{"compound": "bare Mo(110) versus β-Si3N4(0001) with 6.0 Si-H and 6.0 NH per nm²", "system": "initial uptake of MoCl5 with no inhibitor, precursor pressure at the surface 10 Pa", "method": "transition-state theory on optB88-vdW//r2SCAN+rVV10 (no better than guessing on published processes)", "remark": "r2SCAN+rVV10 missed its lab check on sticking probabilities; first steps on ideal surfaces, not a film's selectivity; this approach missed its lab check on selectivity; uptake on H-terminated Si3N4 is rough; uptake on Mo(110) may be too high", "log10 uptake-rate ratio, Mo(110) vs. H-terminated Si3N4, at 250 °C": 9.6, "log10 uptake-rate ratio, Mo(110) vs. H-terminated Si3N4, at 400 °C": 8.4, "log10 uptake-rate ratio, Mo(110) vs. H-terminated Si3N4, at 550 °C": 7.6}